DFT results

With LDA, we obtain for spinel CdIn2O4 in Fd-3m a computed smallest direct gap of 0.826 eV.
Calculations on Li2SnN2 in P-3m1 (+0.5% uniaxial strain along [0001]) with PET-OMat-S (machine-learned potential) yield an energy relative to the unstrained cell of 0.114 meV/atom and a uniaxial stress, positive in tension of 0.741 GPa.
Calculations on CoNi5O6 in P-3m1, no. 164 (+2.4% (0001) biaxial strain) with SCAN yield a largest spin moment on one atom of 2.588 μB.
With LDA, we obtain for Fe2Ni in Cmme, no. 67 a volume of 10.4 Å³/atom.
Calculations on Pb3Ge5 in P3m1, no. 156 (in the Sn3Ge5 lattice) with PBEsol yield a mean distance to the nearest neighbour of 2.558 Å and a mean distance from the Pb site to its 4 nearest neighbours of 2.751 Å.
With PBEsol, we obtain for Al3Ag in Pm-3m, no. 221 an elastic constant C44 of 14.37 GPa, a Poisson's ratio (Hill average) of 0.382, a longitudinal speed of sound in a polycrystal of 5.066 km/s, a transverse speed of sound in a polycrystal of 2.211 km/s and an elastic Debye temperature of 292.5 K.
Calculations on ordered Hg0.5Zn0.5S in P63mc, no. 186 with MACE-MPA-0+D3(BJ) (machine-learned potential) yield a lowest optical phonon at the zone centre (negative if imaginary) of 25.53 cm⁻¹.
Calculations on ordered AlP0.25As0.5Sb0.25 in Pmm2, no. 25 with LDA (VWN) yield a computed smallest direct gap of 0.698 eV.